Formula  Space group  Case  Theory  Remark  Result
LaYCu2Al6  Amm2, orthorhombic  same cell size and shape as LaYCu2In6  r2SCAN+SOC  -  electronic density of states near the Fermi level (within about 0.2 eV) 0.280 states/eV per atom
HfSnS4  P3m1, trigonal  uniaxially strained by +4.5% along [1-100]  PET-OMat-S+D3(BJ) (machine-learned potential)  without LO-TO splitting  highest optical phonon frequency at Γ 344 cm⁻¹
Au2SnSb  R-3m, rhombohedral  -  HSE06  without LO-TO splitting  highest optical phonon frequency at Γ 116 cm⁻¹
Al6P2As3Sb  P3m1, trigonal  -  HSE06  doubtful: it includes the strain energy of another functional's geometry  formation energy per atom -0.6 eV atom⁻¹
BaMgAg  P4/nmm  -  r2SCAN  -  average volume per atom 32 A^3/atom
LiScTe2  R-3m, rhombohedral  -  PET-MAD-S 1.6 (machine-learned potential)  -  softest optical mode frequency at q = 0 (negative if unstable) 90.84 cm⁻¹
BaCaCu2Si2  P-3m1, trigonal  -  r2SCAN  -  electrical resistivity at 300 K 22 uOhm cm
Sn3Si2  R3m  -  PET-OMAD-S (machine-learned potential)  -  Debye temperature Θ_D from the average sound velocity 244.7 K
PdGaAl  F-43m, cubic  -  LDA  without LO-TO splitting  highest optical phonon frequency at Γ 260 cm⁻¹
NaZnSb  P63mc, hexagonal  -  PBEsol  -  bulk modulus 45 GPa
Si2MoWO10  P-1, triclinic  -  r2SCAN+D3(BJ)  -  formation energy per atom -2.5 eV atom⁻¹
BaSrLaRuO6  R3, rhombohedral  +3% [11-20] uniaxial strain, lateral dimensions fixed  SCAN0  not the ground state  net spin moment 0.3 μB/atom
WTaMo4  Cmmm, orthorhombic  -  PET-MAD-S 1.6 (machine-learned potential)  -  Hill shear modulus 96.19 GPa; Young's modulus (Voigt–Reuss–Hill average) 247.8 GPa; Poisson's ratio (Voigt–Reuss–Hill average) 0.288; longitudinal acoustic velocity (polycrystalline average) 5.012 km s⁻¹; polycrystalline shear wave velocity 2.735 km s⁻¹; Debye temperature Θ_D from the average sound velocity 359.6 K
CsYHgF6  P312, trigonal  -  HSE06+BSE  -  electron–hole binding energy of the lowest direct excitonic state 2.280 eV; energy of the first bright exciton 3.829 eV; BSE refractive index at 589 nm 1.546
MgAg2SnTe4  I-4, tetragonal  uniaxially strained by -1.2% along [100]  PBEsol  -  E(ε) − E(0) 0.320 meV per atom; stress along the uniaxial loading direction (positive for tension) -0.253 GPa
Pd2CuAl3  P-3m1  -  TM  -  theoretical E_g 0.0 eV
CsKRb2Mg4P4  I4mm  +2% biaxial strain in the (100) plane, other dimensions held  HSE06  -  theoretical E_g 2.1 eV
PdAuIn2  P4/mmm, tetragonal  -  LDA  -  average volume per atom 18 A^3/atom
Hf4CuZn  P4/mmm, tetragonal  -  r2SCAN+SOC  -  formation energy per atom -0.2 eV atom⁻¹
VFe4AlSi2  R-3m, rhombohedral  -1.5% equibiaxial strain in (10-10)  r2SCAN+rVV10  -  E(ε) − E(0) 8.736 meV per atom; average in-plane stress (tensile positive) -9.051 GPa
SrHOBr  P63mc, hexagonal  -  SevenNet-0 (machine-learned potential)  without LO-TO splitting  highest optical phonon frequency at Γ 3642 cm⁻¹
cubic RbMgCl3  -  -1% equibiaxial strain in (110)  PET-OMAD-S+D3(BJ) (machine-learned potential)  without LO-TO splitting  highest optical phonon frequency at Γ 333 cm⁻¹
YSeI  Pmmn  -2% biaxial strain in the (001) plane  LDA  -  theoretical E_g 1.7 eV
Pt8Pd2ZnHg  I4/mmm, tetragonal  -  MACE-MPA-0 (machine-learned potential)  -  Hill shear modulus 54.67 GPa; Young's modulus (Voigt–Reuss–Hill average) 150.5 GPa; C11 247.7 GPa; C12 178.0 GPa; C13 180.6 GPa; C33 257.2 GPa